Computed values

HSE06-D3(BJ)//r²SCAN+rVV10 run on otherwise H-covered 4H-SiC(000-1), reaction SiHCl(g) → SiHCl* (addition to dangling bonds; the Si atom bridges the two sites) at two neighbouring top atoms (bare C and bare C), 0.98 nm² cell (remark: not checked against measurements) finished: reaction energy (from the separated reactants to the product) = -5.16 eV
r²SCAN+rVV10 run on a free-standing (100) film of 2 cation layers cut from antipolar orthorhombic (Pbca) Hf0.5Zr0.5O2, indexed on a 10.0 × 5.2 × 5.1 Å cell, Hf and Zr in alternate planes, bare (remark: not checked against measurements) finished: surface energy (mean of both faces) = 2.06 J/m2, energy relative to the bulk monoclinic (P21/c) phase = 1724.7 meV per cation, energy of the crystal that it was cut from relative to the bulk monoclinic (P21/c) phase = 21.6 meV per cation, magnitude of the difference between its faces' vacuum levels = 0.00 eV
RPBE ΔSCF on r²SCAN+rVV10 geometries run on pristine NiAl(110), S atom (bonded to C, and to Al and Ni of the surface) of intact adsorbed COS, coverage 1.08 per nm² (remark: not checked against measurements; at best metastable, as a reacted form is lower) finished: core-level S 2p3/2 binding-energy shift (relative to S bonded to C in gaseous COS, after adding the adsorbate-free surface's work function) = -3.98 eV
r²SCAN-D4//ωB97X-D3(BJ) run on gas-phase dissociative ionization e⁻ + ZrCp(NMe2) → Zr(NMe2)⁺ (rearranged) + Cp + 2 e⁻ (remark: not checked against measurements) finished: thermochemical threshold energy at 0 K = 9.97 eV